Computed values

formula  space group  system  functional  remark  result
GaN  -  iron dopant on a gallium site adjacent to a magnesium dopant on a gallium site, charge -1, spin 5/2, about Cs symmetry, nucleus: Mg with 4 N at 2.03 to 2.05 Å, part of the defect, 3.16 Å from the atom with the most spin  DD-PBE0 on HSE06 geometries  the sign means little, as η is near 1  ²⁵Mg quadrupolar coupling constant CQ -1.39 MHz
amorphous gallium zinc oxide with an atomic Ga:Zn ratio of 2:1  -  O atom (neighbours Ga at 1.89 Å (which has 5 O), Ga at 1.90 Å (4 O), Zn at 2.02 Å (4 O), Zn at 2.09 Å (4 O); 3.89 Å from the defect) at an O vacancy (charge +2; the missing O was bonded to 2 Ga and 2 Zn; nearest metals Ga at 2.1 Å, Ga at 2.3 Å, Zn at 2.4 Å, Zn at 2.7 Å and Ga at 3.6 Å)  HSE06 on r2SCAN geometries  such values missed their lab check; a learned potential made the glass; the sign means little, as η is near 1  ¹⁷O quadrupole coupling C_Q (eQV_zz/h) 2.36 MHz; EFG asymmetry parameter η 0.91
Sb_2O≡Ga• centre near the interface of Al2O3 on Ga-terminated GaSb(001)  -  0.2 Å into the GaSb from interface 1, the upper cation-terminated (001) face of GaSb against Al2O3, total charge +1, reaction: Ga-H + H on an anion → bare Ga + H2  HISS  one path at one site in one model; not checked against measurements  reverse activation energy 0.33 eV
4H-SiC  P63mc  Mg on Si's site next to interstitial F, 4H polytype, charge 0, spin 1/2, on the quasi-cubic site of Si, about Cs symmetry, nucleus: Si with 4 C at 1.86 to 1.93 Å and 1 Mg at 2.64 Å, 1.86 Å from the atom with the most spin  PBEsol on HSE06 geometries  the isotropic part lacks core polarization  Fermi-contact hyperfine coupling a for silicon-29 17.1 MHz; silicon-29 dipolar hyperfine coupling constant (A∥ − A_iso)/2 -0.75 MHz